Computed values

According to r2SCAN molecular dynamics, the recoil ejection of Al from the surface of clean Al(100) + 0.8 F/nm² (outward normal kick of 4.996 eV, Al site with 8 Al-Al and 1 Al-F bonds to the surface, 1.16 Å down from the uppermost atom, 1.27 nm² surface cell at 0 K, one trajectory) has a magnetic moment within the Al's atomic spheres (at 9 fs) of 0.00 μB, a magnetic moment within the Al's atomic spheres (at 19.08 fs) of 0.00 μB, a magnetic moment within the Al's atomic spheres (at 29.83 fs) of 0.00 μB, a magnetic moment within the Al's atomic spheres (at 41.45 fs) of 0.00 μB, a magnetic moment within the Al's atomic spheres (at 51.93 fs) of 0.00 μB and a magnetic moment within the Al's atomic spheres (at 65.77 fs) of 0.00 μB.